First-principles data

PET-OMAD-S (machine-learned potential) gives GaAlAs2 [P2/m] a bulk modulus B0 of 59 GPa. MACE-MPA-0 (machine-learned potential) gives NiBaGe [No. 129] a bulk modulus B0 of 23 GPa. PET-MAD-S 1.6 (machine-learned potential) gives SnZnCu₂Se₃Te [No. 8] a bulk modulus B0 of 57 GPa. PBEsol predicts that Cu₂BeSiS₄ [No. 121] has a bulk modulus B0 of 97 GPa. PBEsol predicts that Ga₅N₂AsSb₂ [No. 8] has a bulk modulus B0 of 80 GPa. PBEsol predicts that Ga₃Rh₂PtSc₃ [No. 189] has a bulk modulus B0 of 134 GPa. HSE06 gives GaNi₂Ti₃ [No. 123] a bulk modulus B0 of 146 GPa. PET-OMAD-S (machine-learned potential) gives Zn₂Be₂SeS₃ [No. 5] a bulk modulus B0 of 80 GPa. PBEsol gives PtBaTe [No. 187] a bulk modulus B0 of 65 GPa. PBEsol gives LaRbF₄ [No. 123] a bulk modulus B0 of 57 GPa. PBEsol predicts that W₂Ta₃N₅ [No. 187] has a bulk modulus B0 of 378 GPa. SevenNet-l3i5 (machine-learned potential) gives ZrV2C2 [Immm] a bulk modulus B0 of 207 GPa. PBEsol gives BaBTe₃ [No. 1] a bulk modulus B0 of 21 GPa. EAM (force field) gives Al₂CuAg [No. 8] (remark: doubtful: it relaxed to a cell whose proportions differ from the given one's by over 8%) a bulk modulus B0 of 120 GPa. LDA gives Ge3SeTe2 [P3m1] a bulk modulus B0 of 48 GPa. PBEsol gives Pd₂Nb₃Hf₃ [No. 71] a bulk modulus B0 of 156 GPa.